Computed values

amorphous HfO2 on monolayer MoS2, S atom (bonded to 3 Mo at 2.35 to 2.37 Å; 3.1 Å from the defect's centre; 1.5 Å into the monolayer MoS2 from the other interface) at an S vacancy (charge -1; spin moment 1 μB; 1.5 Å into the monolayer MoS2 from the interface) in a stack by HSE06 on HSE06+D3(BJ) geometries (remark: one small model of the interface) -> intrinsic-atomic-orbital (IAO) charge of S (ground state) -0.18 e
1L WS2 covered by amorphous HfO2, S atom (bonded to 3 W at 2.37 to 2.38 Å; 3.2 Å from the defect's centre; 1.4 Å into the monolayer WS2 from the other interface) at an S vacancy (charge -1; spin moment 1 μB; 1.5 Å into the monolayer WS2 from the interface) in a stack by HSE06 on HSE06+D3(BJ) geometries (remark: one small model of the interface) -> intrinsic-atomic-orbital (IAO) charge of S (ground state) -0.20 e